Calculated properties

When cubic ZrN is calculated with DFT (PBE), the density of states within about 0.4 eV of the Fermi level is 0.319 states/eV per atom.

When alpha-cristobalite SiO$_2$ [#92] (+0.75% shear strain between [110] and [001]) is calculated with r²SCANh, the calculated band gap is 7.15 eV. In experiments on unstrained SiO2 (amorphous, fused silica), the band gap is 9.0 eV (298 K).

When H2 Ni1 O5 S1 [#15] (-1% uniaxial strain along [001]) is calculated with DFT (PBE) (remark: doubtful), the hole mass (harmonic mean over directions) is 4.481 m_e.

When Co2 F10 Mg1 Zn1 [#5] is calculated with DFT (r2SCAN), the formation energy is -2.58 eV per atom.

We ran DFT (PBEsol) on a 2D sheet of Bi1 I1 Te1 (+1% biaxial strain in its plane) (remark: doubtful) and found that its ionization energy is 5.93 eV.

We ran PET-OMAD-S (machine-learned potential) on C3 Hf2 N1 Ti2 [#160] and found that its formation energy is -1.22 eV per atom.

We ran DFT (LDA) on Cd1 Mn1 Se2 [#6] (+1% biaxial strain in the (100) plane) and found that its electron effective mass is 0.14 electron masses.

When antifluorite Mg$_2$Pb (+3% uniaxial strain along [001], other dimensions held) is calculated with PET-OMat-S (machine-learned potential), the energy relative to the unstrained cell is 4.586 meV/atom and the uniaxial stress, positive in tension is 1.684 GPa.

We ran rev-vdW-DF2 on Mn1 O4 Se1 [#40] and found that its formation energy is -1.12 eV per atom.

We ran SevenNet-l3i5 (machine-learned potential) on La1 Se1 [#225] (on the lattice of LaS) and found that its bulk modulus is 111 GPa. As measured, unstrained La1 Se1 (Fm-3m) has a bulk modulus of 74 GPa.

When Cs1 H6 Mn1 Na1 [#216] is calculated with DFT (PBE), the calculated band gap is 2.56 eV.

When Pb3 Si3 Sn2 [#156] (at 2 GPa) is calculated with DFT (PBEsol), the calculated band gap is 0.00 eV.

When Hf1 S4 Sn1 [#164] (+0.5% uniaxial strain along [11-20]) is calculated with HSE06@PBE, the calculated smallest direct gap is 2.542 eV.

We ran DFT (LDA) on Ag1 Au2 In2 [#156] (+1.5% biaxial strain in the (0001) plane) and found that its calculated band gap is 0.00 eV.

We ran DFT (PBEsol) on C1 Hg1 O1 Zr1 [#156] and found that its volume is 17.0 Å³ per atom.

When ordered Zr$_{0.5}$Ti$_{0.5}$O$_2$ [#119] (+1% uniaxial strain along [110], other dimensions held) is calculated with DFT (PBEsol), the energy relative to the unstrained cell is 0.898 meV/atom and the uniaxial stress, positive in tension is 2.693 GPa.